First-principles data

[PBEsol] kesterite ZnCu2GeTe4, biaxially strained by -0.5% in the (110) plane: energy relative to the unstrained cell = 0.420 meV/atom, mean in-plane stress, positive in tension = -0.517 GPa
[PET-OMAD-S (machine-learned potential)] yttrium scandium zirconium phosphide (Y2ScZrP4) [No. 10]: shear modulus (Hill average) = 66.31 GPa, Young's modulus (Hill average) = 164.1 GPa, Poisson's ratio (Hill average) = 0.237, longitudinal speed of sound in a polycrystal = 6.475 km/s, transverse speed of sound in a polycrystal = 3.801 km/s, elastic Debye temperature = 463.7 K
[HSE06] Cu5Si [P-62m] (remark: without LO-TO splitting): top optical phonon = 277 cm-1
[HSE06] PbZn4Te2Se3 [Cm] (remark: doubtful: it includes the strain energy of another functional's geometry): energy of formation = -0.64 eV/atom
[LDA] ordered In0.5Al0.5Sb [No. 25]: volume = 30.7 Å³/atom
[r2SCAN] ordered NaIn2I0.5Cl2.5 [No. 12]: highest zone-centre vibration of the computed cell = 170.7 cm⁻¹
[PET-OMAD-S (machine-learned potential)] ZnAl2SnP4 [I-42m] (remark: without LO-TO splitting): top optical phonon = 420 cm-1
[PBEsol] Cd2SrBr5Cl [No. 8]: elastic Debye temperature = 110.8 K
[PBEsol] FeGe2 [I4/mcm], at 3 GPa: volume = 13.5 Å³/atom
[PET-OMAD-S+D3(BJ) (machine-learned potential)] MgTiRhAl intermetallic [No. 216]: lowest optical phonon at the zone centre (negative if imaginary) = 186.7 cm⁻¹
[HSE06] cerium tin oxide (CeSnO4) [No. 123], biaxially strained by -1.5% in the (001) plane: volume = 11.7 Å³/atom
[r2SCAN] hafnium zirconium tin nitride (HfZrSnN) [No. 187]: phonon-limited resistivity at 300 K = 20.5 μΩ cm
[r2SCAN] silver potassium rubidium fluoride (AgK2Rb2F5) [No. 12]: calculated band gap = 3.34 eV
[PBEsol] SrHN [Pnma]: lowest optical phonon at the zone centre (negative if imaginary) = 80.73 cm⁻¹, mean electronic relative permittivity = 4.838, long-wavelength refractive index (mean over directions) = 2.200
[PBEsol] Ti4IrZn intermetallic [No. 123]: bulk modulus = 152 GPa
[PET-MAD-S 1.6 (machine-learned potential)] ordered Mg0.75Hg0.25S0.75Se0.25 [No. 8]: lowest optical phonon at the zone centre (negative if imaginary) = 39.73 cm⁻¹
[HSE06] gold indium sulfide (AuInS2) [No. 166]: calculated band gap = 1.87 eV
[LDA (VWN)] Y3Sc2Al2N7 [R-3m] (remark: doubtful: the gap is so narrow that the bands may be crossed or inverted): calculated smallest direct gap = 0.797 eV
[rVV10] 1T-tin diselenide, under an applied pressure of 2 GPa: lowest optical phonon at the zone centre (negative if imaginary) = 128.9 cm⁻¹
[MACE-MPA-0 (machine-learned potential)] vanadium zirconium titanium nitride (VZr2TiN4) [No. 65]: bulk modulus = 237 GPa
[GAM] La2Zn2AsSbO2 [P4mm]: volume = 21.5 Å³/atom
[HISS] Pd2ZnAl intermetallic [No. 225]: calculated band gap = 0.00 eV
[PBEsol] CsLiSe [P-6m2] (remark: doubtful: two programs disagree under PBEsol): birefringence (extraordinary less ordinary index) = 0.122
[HSE06] SnAu2SSe2 [No. 36], cell parameters taken from Ag2SnSSe2: calculated band gap = 0.35 eV